First-principles data

At the DFT-r2SCAN level, the (11-20) surface of Mn3WO6 [R-3] shows an anion-site hydrogen adsorption energy ΔE_ads of 0.18 eV.